Formula  Functional  Remark  Dielectric constant κ (static)
amorphous hafnium barium oxide (Hf$_{0.92}$Ba$_{0.08}$O$_{1.92}$)  DFT-r2SCAN  a learned potential made the glass  19.0
amorphous aluminum tantalum lanthanum oxide (Ta/(Al+Ta+La) = 0.32, La/(Al+Ta+La) = 0.12)  DFT-r2SCAN  a learned potential made the glass  14.5
amorphous aluminum lead tellurium oxide (Al/(Al+Pb+Te) = 0.29, Pb/(Al+Pb+Te) = 0.25)  DFT-r2SCAN  a learned potential made the glass  15.5
amorphous aluminum silicon oxide (Si/(Al+Si) = 0.39)  DFT-r2SCAN  a learned potential made the glass  6.29